First-principles data

formula, symmetry, case, method, remark, result
TaN (tantalum nitride), No. 187, "Cd_N, chemical potentials bounded by the elemental phases or spontaneous vacancy formation, competing compounds not considered", r2SCAN meta-GGA, not checked against measurements; a structure wasn't relaxed in its final electronic state; may not be converged with the cell's size, heat of solution of bulk cadmium at the Ta-rich limit 11.38 eV; heat of solution of bulk cadmium at the N-rich limit 14.03 eV
LaAlO3 glass, -, "one Kr atom, at the minimum-energy site of one simulation cell, centre 1.92 Å from the closest atom of the guest-free glass, closest contact Kr···O = 2.87 Å", PBE0-D3(BJ) on r2SCAN+rVV10 geometries, not checked against measurements; a learned potential made the glass; bonds of the glass change, incorporation energy relative to the isolated gas species (negative if bound) 0.95 eV
NbC (niobium carbide), No. 225, "Cl bound to the C vacancy, Cl coordination: 6 Nb + 12 C, incl. E_f of the C vacancy, μ_Cl from Cl2(g), μ_C from elemental C", PBEsol on rescaled r2SCAN geometries, "not checked against measurements; the defect's cell may have distorted, which slightly raises its energy", heat of solution without zero-point correction 2.07 eV; solution energy including r2SCAN zero-point energy 2.11 eV
Ir, No. 225, Cd_Ir, PBEsol on r2SCAN geometries, not checked against measurements, E_sol(Cd) vs. bulk Cd 1.11 eV
NiSi2 (nickel silicide), No. 225, Au_i, optB86b-vdW on r2SCAN geometries, not checked against measurements; it pushes an atom of Si off its site, E_sol(Au) vs. bulk Au 3.27 eV
As2Se3 glass, -, "one NH3 molecule, at the minimum-energy site of one simulation cell, centre 2.2 Å from the closest atom of the guest-free glass, closest contact N···As = 2.38 Å", rev-vdW-DF2 on r2SCAN+rVV10 geometries, not checked against measurements; a learned potential made the glass; counted from a lower form of the glass, incorporation energy relative to the isolated gas species (negative if bound) -0.57 eV
intermetallic Ni2Al3, No. 164, substitutional vanadium impurity at the Ni site, RPBE on r2SCAN geometries, not checked against measurements, "defect formation energy of dissolved V, chemical potentials fixed by bulk V and bulk Ni 2.66 eV"
CoSi (cobalt silicide), No. 198, "Cl_i, lowest-energy site, Cl coordinated by 2 Co and 2 Si, host Si atoms relaxed off their lattice sites, Cl supplied by HCl releasing H2", r2SCAN meta-GGA, "not checked against measurements; the small cell strains the interstitial, raising its energy", heat of solution without zero-point correction 9.86 eV; zero-point-corrected energy of solution ΔE_sol 9.89 eV
NbN (niobium nitride), No. 187, "Zn_N, chemical potentials bounded by the elemental phases or spontaneous vacancy formation, competing compounds not considered", RPBE on r2SCAN geometries, not checked against measurements, heat of solution of bulk zinc at the Nb-rich limit 5.93 eV; heat of solution of bulk zinc at the N-rich limit 7.84 eV
W interstitial in a-Si3N4, -, "in charge state +1, E_F = (E_VBM + E_CBM)/2, averaged over the most favourable site per cell", DD-PBE0 on r2SCAN geometries, not checked against measurements; a learned potential made the glass; the guest binds to a flaw of the glass in some cells; the glass settled further in some cells, solution energy relative to an isolated W atom -4.26 eV
Ti2AlC (titanium aluminum carbide), No. 194, "F bound to the Al vacancy, F neighboring 3 Ti, incl. Al vacancy formation, μ_F from F2(g), μ_Al from pure Al", PBEsol on rescaled r2SCAN geometries, not checked against measurements, heat of solution without zero-point correction -1.65 eV; solution energy including r2SCAN zero-point energy -1.63 eV
B interstitial in a-NbN, -, "atom relaxed after insertion at the largest voids, unweighted mean over sites", r2SCAN meta-GGA, not checked against measurements; a learned potential made the glass, E_sol vs. bulk B 0.33 eV
TiO2 glass, -, "one N2 molecule, at the minimum-energy site of one simulation cell, centre 2.51 Å from the closest atom of the guest-free glass, closest contact N···O = 2.66 Å", PBE0-D3(BJ) on r2SCAN+rVV10 geometries, not checked against measurements; a learned potential made the glass, incorporation energy relative to the isolated gas species (negative if bound) 0.31 eV
Co, P63/mmc, "P trapped at a vacancy, ferromagnetic, P next to 12 Co, including the vacancy's formation, P taken from PH3 with release of H2", RPBE, not checked against measurements, heat of solution without zero-point correction -0.37 eV; zero-point-corrected energy of solution ΔE_sol -0.56 eV
one excess Be atom in organosilicate low-k dielectric (SiCOH) with 1/4 of bridges as CH2, -, "charge 0 e, most stable site in each amorphous cell, cell-averaged", r2SCAN+rVV10 on r2SCAN geometries, not checked against measurements; the glass is a bond-switching model, E_sol vs. bulk Be 0.75 eV; solution energy relative to an isolated Be atom -3.13 eV
an extra In atom in amorphous Cu50Zr50, -, "relaxed from the largest voids, mean over sites", r2SCAN meta-GGA, not checked against measurements; a learned potential made the glass, E_sol vs. bulk In 0.09 eV
extra scandium atom in amorphous hydrogenated silicon carbide (a-SiC:H) with H content of 42%, -, "in charge state +1, E_F = (E_VBM + E_CBM)/2, averaged over the most favourable site per cell", DD-PBE0 on r2SCAN geometries, not checked against measurements; the glass is a bond-switching model; the glass settled further in some cells, solution energy relative to an isolated Sc atom -3.10 eV
TiSi (titanium silicide), No. 62, Ir_Si, r2SCAN meta-GGA, not checked against measurements, "defect formation energy of dissolved Ir, chemical potentials fixed by bulk Ir and bulk Si 0.69 eV"
W2C (tungsten carbide), No. 162, Cr_W, r2SCAN meta-GGA, not checked against measurements, "defect formation energy of dissolved Cr, chemical potentials fixed by bulk Cr and bulk W -0.06 eV"
ZrC (zirconium carbide), No. 225, Ni_i, RPBE on r2SCAN geometries, not checked against measurements, E_sol(Ni) vs. bulk Ni 4.34 eV
Co interstitial in a-SnO2, -, "in charge state +2, E_F = (E_VBM + E_CBM)/2, averaged over the most favourable site per cell", r2SCAN+rVV10 on r2SCAN geometries, not checked against measurements; a learned potential made the glass, E_sol vs. bulk Co -2.95 eV; solution energy relative to an isolated Co atom -7.84 eV
IrO2 (iridium oxide), No. 136, "S bound to the O vacancy, S with 3 Ir and 1 O neighbors, incl. vacancy formation, μ_S from H2S with H2 released, μ_O from pure O", r2SCAN+rVV10 on rescaled r2SCAN geometries, not checked against measurements, heat of solution without zero-point correction 2.60 eV; solution energy including r2SCAN zero-point energy 2.55 eV
IrSi (iridium silicide), No. 62, "substitutional vanadium impurity at the Ir site, chemical potentials bounded by the elemental phases or spontaneous vacancy formation, competing compounds not considered", PBEsol on r2SCAN geometries, not checked against measurements, heat of solution of bulk vanadium at the Ir-rich limit 0.74 eV; heat of solution of bulk vanadium at the Si-rich limit -0.71 eV
Mo, No. 229, Os_Mo, PBEsol on r2SCAN geometries, not checked against measurements, E_sol(Os) vs. bulk Os 0.56 eV
ScAl, Pm-3m, "Ga on Al's site, rich limits set by the pure elements or spontaneous vacancies, ignoring other compounds", r2SCAN meta-GGA, not checked against measurements, heat of solution of bulk gallium at the Sc-rich limit -1.25 eV; heat of solution of bulk gallium at the Al-rich limit -0.26 eV
Nb4N3, I4/mmm, "Au on N's site, the lowest of the inequivalent sites", optB86b-vdW on r2SCAN geometries, not checked against measurements, E_sol(Au) vs. bulk Au and N2 7.92 eV
interstitial Ga atom in a-SiO2 with an OH:Si ratio of 1:6, -, "in charge state +1, E_F = (E_VBM + E_CBM)/2, averaged over the most favourable site per cell", DD-PBE0 on r2SCAN geometries, not checked against measurements; the glass is a bond-switching model, solution energy relative to an isolated Ga atom -2.77 eV
RhSi (rhodium silicide), No. 62, Li_Rh, optB86b-vdW on r2SCAN geometries, not checked against measurements, "defect formation energy of dissolved Li, chemical potentials fixed by bulk Li and bulk Rh 1.49 eV"
In interstitial in a-Ta4N, -, "atom relaxed after insertion at the largest voids, unweighted mean over sites", r2SCAN meta-GGA, not checked against measurements; a learned potential made the glass, E_sol vs. bulk In 0.60 eV
Ti2CN, No. 141, "Nb_Ti, chemically ordered alloy", RPBE on r2SCAN geometries, not checked against measurements, "defect formation energy of dissolved Nb, chemical potentials fixed by bulk Nb and bulk Ti 0.94 eV"
single Pt impurity atom in fluorosilicate glass (FSG) (SiOF) with 7% F, -, "in charge state +2, E_F = (E_VBM + E_CBM)/2, averaged over the most favourable site per cell", r2SCAN+rVV10 on r2SCAN geometries, not checked against measurements; the glass is a bond-switching model, E_sol vs. bulk Pt 6.89 eV; solution energy relative to an isolated Pt atom 0.78 eV
Pd2Si (palladium silicide), No. 189, "Ta_Pd, energetically preferred site among the inequivalent ones", PBEsol on r2SCAN geometries, not checked against measurements, "defect formation energy of dissolved Ta, chemical potentials fixed by bulk Ta and bulk Pd 1.23 eV"